Computed values

Within HSE, Ga8Pt6Ge (R-3) is found to have a calculated energy gap of 0.00 eV. SbInSeTe2 (R3m) was studied in GLLB-SC, where its calculated energy gap equals 0.47 eV. An atomically thin sheet of Ti2STe3 (Pm) (2-layer stack) was studied in HSE06+D3(BJ), where its calculated energy gap equals 0.00 eV. a (11-20)-oriented PbMgS2 surface (R-3m) (thickness t = 9.7 Å) was studied in LDA, where its calculated energy gap equals 0.47 eV.